Task: estimate the HISS result for an O vacancy with added NH near the interface of amorphous HfO2 on monolayer WS2 (1.1 Å into the amorphous HfO2 from interface 1) (remark: one site in one model; a metastable level in HSE06; the passivant doesn't stay bonded at the defect; the same calculation in HSE06 missed its lab check).
Answer: (+2/+1) charge transition level above the VBM of monolayer WS<sub>2</sub> 1.40 eV